DFT results

LDA run on VTaO4 [Cmmm], (100) surface, 6.6 Å film finished: average DOS within approximately ±0.2 eV of the Fermi level = 0.334 states/eV per atom, spin polarisation in the vicinity of the Fermi level = 35.49 %, max. atomic spin moment m_s = 1.463 μB
r2SCAN+rVV10 run on In [#220] finished: average DOS within approximately ±0.2 eV of the Fermi level = 0.477 states/eV per atom
LDA run on (100) C54 TiGe2 surface [#70], 6.2 Å film finished: average DOS within approximately ±0.2 eV of the Fermi level = 0.907 states/eV per atom
r²SCAN run on marcasite NaO2 finished: average DOS within approximately ±0.2 eV of the Fermi level = 0.970 states/eV per atom